First-principles data

manganese telluride MnTe (space group No. 194), pressurized to 4 GPa by revTPSS => density of states at the Fermi level 0.909 states/eV per atom, mean Fermi velocity 2.917 10⁵ m/s, spin polarisation near the Fermi level -33.59 %, largest spin moment on one atom 1.797 μB; vs experimental value: MnTe (NiAs type, P63/mmc) at ambient pressure: ordered moment = 5 μB (for Mn)
δ′-Ti2N (space group No. 141), biaxial ε∥ = -3%, (001) plane by r2SCAN meta-GGA => density of states at the Fermi level 0.355 states/eV per atom, energy relative to the unstrained cell 37.94 meV/atom, mean in-plane stress, positive in tension -17.26 GPa
Ti5CN4 (space group No. 87) by AM05 => density of states at the Fermi level 0.368 states/eV per atom
WReS2Se2 (space group P-6m2), at 6 GPa by DFT (PBEsol) (remark: doubtful) => density of states at the Fermi level 0.651 states/eV per atom
intermetallic Nb2AlNi (space group No. 25), pressurized to 8 GPa by DFT (PBEsol) => density of states at the Fermi level 0.951 states/eV per atom, mean Fermi velocity 2.603 10⁵ m/s
magnesium cobalt oxide MgCoO2 (space group No. 166) by DFT (PBEsol) => density of states at the Fermi level 0.682 states/eV per atom, mean Fermi velocity 1.436 10⁵ m/s, spin polarisation near the Fermi level -100 %, largest spin moment on one atom 2.501 μB
tin germanide SnGe (space group No. 194) by PBEsol+D3(BJ) => density of states at the Fermi level 0.526 states/eV per atom
ZrHfCN (space group No. 187), biaxial ε∥ = -1%, (0001) plane by DFT (PBE) => density of states at the Fermi level 0.254 states/eV per atom, energy relative to the unstrained cell 4.665 meV/atom, mean in-plane stress, positive in tension -5.811 GPa